First-principles data

Formula	Case	Functional	Remark	Sc(film)–W(electrode) contacts per unit interface area [per nm²]	d_min(Sc_film–W_electrode) [Å]	Average contact length d_avg from scandium in the film to tungsten in the electrode [Å]
shorted capacitor of wurtzite Al0.67Sc0.33N (0001) on Pt(111) and under W-ended WN(0001)	8 cation planes thick, ordered alloy with zigzag chains of the rarer cation, fcc Pt and NiAs-type WN strained to fit the film, abrupt single-domain model, polarized away from the top interface, at the interface that the polarization points away from	r2SCAN+rVV10	not checked against measurements	14.5	2.71	3.18